Q: What does DFT-r2SCAN give for Sc2SeP in R-3m?
A: The mass density is 4.231 g/cm3, the avg. NN distance rNN is 2.655 angstrom, the lattice constant a is 3.790 angstrom, the unit-cell edge length c is 18.91 angstrom and the average distance from the P site to its 6 nearest neighbors is 2.611 angstrom.

Q: What does AM05 give for NbRhNi in I4mm?
A: The average DOS within approximately ±0.2 eV of the Fermi level is 0.537 states/eV per atom and the average vF is 3.497 10⁵ m/s.